GeS2Sc2Te2 (Imm2); WC (remark: doubtful: it includes the strain energy of another functional's geometry); formation energy -1.04 eV/atom
CsI6KRu (R-3m), 2 + 2 superlattice; SevenNet-l3i5 (machine-learned potential); formation energy -0.85 eV/atom
TaMoN (P4/nmm); DFT (LDA) (remark: doubtful: it includes the strain energy of another functional's geometry); formation energy -1.03 eV/atom
Al2Ta (Pnma); DFT-PBEsol; formation energy -0.26 eV/atom